Nb2Pt in I4/mcm (at 9 GPa) was studied in DFT (r2SCAN), where its change in volume equals -3.679 %. Within HSE06+D3, BI3 in P63/m (at 4 GPa) is found to have a change in volume of -30.18 %. Mn2CoZn in P4mm (at 2.5 GPa) was studied in DFT (r2SCAN), where its change in volume equals -2.725 %. Within hybrid DFT (HSE06), HgPbS2 in P-4m2 (at 0.5 GPa) is found to have a change in volume of -1.046 %. BiCuSeO in P4/nmm (at 12 GPa) was studied in DFT-PBEsol, where its change in volume equals -10.14 %. H4GeNCl3 in R3 (at 2 GPa) was studied in HSE06+D3, where its change in volume equals -15.15 %. Ga2AlNAs2 in I-4m2 (at 2.5 GPa) was studied in DFT (r2SCAN), where its change in volume equals -2.446 %. Within hybrid DFT (HSE06), CdIn2SiN4 in I-42m (at 5 GPa) is found to have a change in volume of -2.813 %. Within DFT (r2SCAN), InGaN2 in R-3m (at 6 GPa) is found to have a change in volume of -2.648 %. Within hybrid DFT (HSE06), NaCaLuH6 in P-6 (at 5 GPa) is found to have a change in volume of -8.115 %. Sc2RuIn in P4/mmm (at 1.5 GPa) was studied in DFT (r2SCAN), where its change in volume equals -1.453 %. Within DFT (r2SCAN), MgZnS2 in P3m1 (at 4 GPa) is found to have a change in volume of -5.082 %. Within DFT (r2SCAN), NaBaAgSnS4 in I-4 (at 2 GPa) is found to have a change in volume of -4.578 %. CsCu2BiCl6 in R-3 (at 0.5 GPa) was studied in DFT (r2SCAN), where its change in volume equals -2.858 %. Within DFT (r2SCAN), AgPN2 in I-42d (at 8 GPa) is found to have a change in volume of -3.651 %. TiClI3 in P63mc (at 3 GPa) was studied in HSE06+D3, where its change in volume equals -24.02 %. Within DFT (r2SCAN), Al2AsSb in P3m1 (at 2 GPa) is found to have a change in volume of -2.916 %. Within DFT (r2SCAN), InGa2Al3P6 in P-4m2 (at 1 GPa) is found to have a change in volume of -1.149 %. Si3Ge2Sn in I-4m2 (at 2 GPa) was studied in DFT (r2SCAN), where its change in volume equals -2.425 %. Within DFT (r2SCAN), La4Ru4Si3Ge in I4mm (at 1.5 GPa) is found to have a change in volume of -2.250 %. Within r2SCAN+D3(BJ), NbS2 in R-3m (at 0.5 GPa) is found to have a change in volume of -1.173 %. Within DFT (r2SCAN), Sn4S7Se in R3m (at 1.5 GPa) is found to have a change in volume of -3.139 %. Within hybrid DFT (HSE06), Sr2Se3 in I41md (at 3 GPa) is found to have a change in volume of -6.892 %. ScAl2N3 in P3m1 (at 4 GPa) was studied in DFT (r2SCAN), where its change in volume equals -2.095 %. YZnGa in P63mc (at 8 GPa) was studied in DFT (r2SCAN), where its change in volume equals -8.074 %. wurtzite CdSe (at 8 GPa) was studied in DFT (r2SCAN), where its change in volume equals -11.11 %. Within r2SCAN+D3(BJ), ReMoS3Te in P3m1 (at 1.5 GPa) is found to have a change in volume of -2.768 %. MgAg2SiS4 in I-42m (at 4 GPa) was studied in DFT (r2SCAN), where its change in volume equals -5.347 %. Within HSE06+D3, Hf2SnS6 in P-3m1 (at 1.5 GPa) is found to have a change in volume of -5.446 %. Within DFT (r2SCAN), MgZnO2 in P4/mmm (at 10 GPa) is found to have a change in volume of -4.897 %. Within DFT (r2SCAN), SrMgSb in I4/mmm (at 8 GPa) is found to have a change in volume of -13.54 %. Within DFT (r2SCAN), Si2GeSn in P3m1 (at 1 GPa) is found to have a change in volume of -1.348 %.